free-standing (110)-cut membrane of rutile-structured GeO2 (P42/mnm) comprising 6 cationic layers, 2×1 cell, bare, 2 Sc on Ge sites and 1 O vacancy per 36 Å² cell, dopants in the outermost cation layer / r2SCAN+rVV10 (remark: not checked against measurements; the k-mesh can miss a band edge) / ionisation energy (face near the dopants): 7.23 eV / ionisation energy (far face): 8.19 eV / electron affinity (face near the dopants): 5.05 eV / electron affinity (far face): 6.00 eV / computed band gap (counting any surface states): 2.2 eV
free-standing (001) slab of antipolar orthorhombic (Pbca) HfO2 with 6 cation layers, indexed using lattice parameters 10.0, 5.2 and 5.0 Å, nothing adsorbed, 2 La-for-Hf substitution(s) with 1 O vacancy per 52 Å² cell, dopants at the film center / one-shot HSE06 on r2SCAN+rVV10 orbitals and geometries (remark: not checked against measurements; the k-mesh can miss a band edge) / ionisation energy (face with the higher vacuum level): 7.83 eV / ionisation energy (face with the lower vacuum level): 7.75 eV / electron affinity (face with the higher vacuum level): 2.90 eV / electron affinity (face with the lower vacuum level): 2.81 eV / computed band gap (counting any surface states): 4.9 eV
a free-standing (010) film of 6 cation layers cut from polar orthorhombic (Pca21) HfO2, polar axis c, 2×1 cell, bare, doped with 2 Gd for Hf and 1 O vacancy per 53 Å² cell, dopants in the middle layers / one-shot HSE06 on r2SCAN+rVV10 orbitals and geometries (remark: not checked against measurements; includes the doped film's leaving its phase; the k-mesh can miss a band edge; 4f levels left out) / ionisation energy (face with the higher vacuum level before doping): 8.64 eV / ionisation energy (face with the lower vacuum level before doping): 8.97 eV / electron affinity (face with the higher vacuum level before doping): 3.47 eV / electron affinity (face with the lower vacuum level before doping): 3.80 eV / computed band gap (counting any surface states): 5.2 eV
β-Ga2O3(001) slab in vacuum (6 cation layers, bulk space group C2/m), 12.2 × 3.0 × 5.8 Å cell setting, -2% equibiaxial strain, adsorbate-free / one-shot HSE06 on r2SCAN+rVV10 orbitals and geometries (remark: this method missed its lab check; the k-mesh can miss a band edge) / ionisation energy (from the bulk band edge, mean of both faces): 10.68 eV
a free-standing (101) film of 6 cation layers cut from tetragonal (P42/nmc) Hf0.5Zr0.5O2, indexed on a 3.6 × 3.6 × 5.2 Å cell, Hf and Zr in alternate planes, bare, doped with 2 Ga for Hf and 1 O vacancy per 45 Å² cell, dopants in the second cation layer / one-shot HSE06 on r2SCAN+rVV10 orbitals and geometries (remark: not checked against measurements; the doped film is only metastable; the k-mesh can miss a band edge) / ionisation energy (face near the dopants): 7.07 eV / ionisation energy (far face): 7.89 eV / electron affinity (face near the dopants): 2.23 eV / electron affinity (far face): 3.04 eV / computed band gap (counting any surface states): 4.8 eV
a free-standing (001) film of 6 cation layers cut from antipolar orthorhombic (Pbca) ZrO2, indexed on a 10.1 × 5.3 × 5.1 Å cell, bare, doped with 1 Si for Zr per 53 Å² cell, dopants in the second cation layer / one-shot HSE06 on r2SCAN+rVV10 orbitals and geometries (remark: not checked against measurements; the k-mesh can miss a band edge) / ionisation energy (face near the dopants): 8.48 eV / ionisation energy (far face): 7.50 eV / electron affinity (face near the dopants): 3.64 eV / electron affinity (far face): 2.66 eV / computed band gap (counting any surface states): 4.8 eV
a free-standing (101) film of 6 cation layers cut from tetragonal (P42/nmc) ZrO2, indexed on a 3.6 × 3.6 × 5.2 Å cell, bare, doped with 1 Zn for Zr and 1 O vacancy per 45 Å² cell, dopants in the second cation layer / one-shot HSE06 on r2SCAN+rVV10 orbitals and geometries (remark: not checked against measurements; the k-mesh can miss a band edge) / ionisation energy (face near the dopants): 7.03 eV / ionisation energy (far face): 7.89 eV / electron affinity (face near the dopants): 1.53 eV / electron affinity (far face): 2.39 eV / computed band gap (counting any surface states): 5.5 eV
a free-standing (001) film of 6 cation layers cut from monoclinic (P21/c) HfO2, 2×1 cell, bare, doped with 1 Y for Hf and 1 interstitial H per 53 Å² cell, dopants in the outermost cation layer / r2SCAN+rVV10 (remark: not checked against measurements; the k-mesh can miss a band edge) / ionisation energy (face near the dopants): 6.75 eV / ionisation energy (far face): 7.40 eV / electron affinity (face near the dopants): 2.57 eV / electron affinity (far face): 3.21 eV / computed band gap (counting any surface states): 4.2 eV
(0001) slab in vacuum with 3 cation layers cleaved from bulk wurtzite GaN (space group P6_3mc), adsorption of OH⁻ at the positive polar face and H⁺ at the opposite face, each at an areal density of 3 per 35 Å², 2×2 cell / r2SCAN+rVV10 (remark: not checked against measurements; sensitive to the arrangement of H; the k-mesh can miss a band edge) / ionisation energy (polarization's positive face): 5.02 eV / electron affinity (polarization's positive face): 2.78 eV
free-standing (001) slab of antipolar orthorhombic (Pbca) ZrO2 with 6 cation layers, indexed on a 10.1 × 5.3 × 5.1 Å cell, bare, doped with 1 Al for Zr and 1 interstitial H per 53 Å² cell, dopants in the middle layers / one-shot HSE06 on r2SCAN+rVV10 orbitals and geometries (remark: not checked against measurements; includes a lasting rearrangement of the host; the k-mesh can miss a band edge) / ionisation energy (face with the higher vacuum level): 8.45 eV / ionisation energy (face with the lower vacuum level): 7.38 eV / electron affinity (face with the higher vacuum level): 3.74 eV / electron affinity (face with the lower vacuum level): 2.67 eV / computed band gap (counting any surface states): 4.7 eV
a free-standing (-111) film of 3 cation layers cut from monoclinic (P21/c) HfO2, with 4 H2O taken up on each face per 44 Å² cell / HSE06 on r2SCAN+rVV10 geometries (remark: not checked against measurements; some molecules are loosely bound and turn easily; sensitive to the arrangement of H; the k-mesh can miss a band edge) / ionisation energy (mean of both faces): 6.28 eV / electron affinity (mean of both faces): 0.72 eV
a free-standing (100) film of 8 cation layers cut from tetragonal (P42/nmc) ZrO2, indexed on a 3.6 × 3.6 × 5.2 Å cell, with 1 NH3 taken up on each face per 37 Å² cell / r2SCAN+rVV10 (remark: the same calculation in HSE06 missed its lab check; it may have no barrier to the lower form; sensitive to the arrangement of H; only metastable; the k-mesh can miss a band edge) / ionisation energy (from the bulk band edge, mean of both faces): 6.33 eV
m-ZrO2 (111) slab in vacuum (P21/c, 6 cation layers), bare, doped with 1 La for Zr and 1 interstitial H per 49 Å² cell, dopants in the middle layers / one-shot HSE06 on r2SCAN+rVV10 orbitals and geometries (remark: not checked against measurements; the k-mesh can miss a band edge) / ionisation energy (face with the higher vacuum level): 7.85 eV / ionisation energy (face with the lower vacuum level): 7.81 eV / electron affinity (face with the higher vacuum level): 2.50 eV / electron affinity (face with the lower vacuum level): 2.46 eV / computed band gap (counting any surface states): 5.3 eV
isolated slab with 6 metal-atom layers built from bulk P42/nmc Hf0.5Zr0.5O2 in the (101) orientation, (hkl) relative to a 3.6 Å × 3.6 Å × 5.2 Å cell, planes alternately Hf and Zr, adsorbate-free, 1 Ba on Hf sites with 1 V_O per 45 Å² cell, dopants in the first cation layer / r2SCAN+rVV10 (remark: not checked against measurements; the doped film is only metastable; the k-mesh can miss a band edge) / ionisation energy (face near the dopants): 5.67 eV / ionisation energy (far face): 6.91 eV / electron affinity (face near the dopants): 1.52 eV / electron affinity (far face): 2.76 eV / computed band gap (counting any surface states): 4.2 eV
unsupported (01-11) film of hexagonal (P-3m1) La2O3, 6 cation layers thick, 1 O removed per face with 2 Cl added for each, per 55 Å² cell, 2×1 periodicity, orientation indexed to a = 3.9 Å, b = 3.9 Å, c = 6.1 Å / one-shot HSE06 on r2SCAN+rVV10 orbitals and geometries (remark: not checked against measurements; the k-mesh can miss a band edge) / ionisation energy (mean of both faces): 8.04 eV / electron affinity (mean of both faces): 2.61 eV / computed band gap (counting any surface states): 5.4 eV
m-ZrO2 (001) slab in vacuum (P21/c, 6 cation layers), 2×1 cell, bare, 2 Ga on Zr sites and 1 O vacancy per 54 Å² cell, dopants in the middle layers / r2SCAN+rVV10 (remark: not checked against measurements; the doped film is only metastable; the k-mesh can miss a band edge) / ionisation energy (face with the higher vacuum level): 8.09 eV / ionisation energy (face with the lower vacuum level): 8.02 eV / electron affinity (face with the higher vacuum level): 3.92 eV / electron affinity (face with the lower vacuum level): 3.86 eV / computed band gap (counting any surface states): 4.2 eV
m-Hf0.5Zr0.5O2 (011) slab in vacuum (P21/c, 8 cation layers), 38 Å² surface cell with 1 × (3 O replaced with 2 N) on top and the same number on the bottom, alternating planes of Hf and Zr / HSE06 on r2SCAN+rVV10 geometries (remark: this method missed its lab check; the k-mesh can miss a band edge) / ionisation energy (from the bulk band edge, face with the higher vacuum level): 5.92 eV / ionisation energy (from the bulk band edge, face with the lower vacuum level): 5.88 eV
isolated slab with 6 metal-atom layers built from bulk ferroelectric Pca21 HfO2 in the (100) orientation, polar axis c, 1×2 cell, bare, 1 Al for Hf and 1 F for O per 51 Å² cell, dopants in the outermost cation layer / r2SCAN+rVV10 (remark: not checked against measurements; the k-mesh can miss a band edge) / ionisation energy (face near the dopants): 8.44 eV / ionisation energy (far face): 7.67 eV / electron affinity (face near the dopants): 4.14 eV / electron affinity (far face): 3.37 eV / computed band gap (counting any surface states): 4.3 eV